According to ωB97X-D3(BJ), gaseous Mg(tBu)2⁻ (doublet, anion of: bis(tert-butyl)magnesium) has a net Hirshfeld charge on the Mg atom of 0.11 e, a Hirshfeld charge on each tert-butyl ligand of -0.55 e, a Mg Hirshfeld spin population of 0.73 and a Hirshfeld spin population on each tert-butyl ligand of 0.14.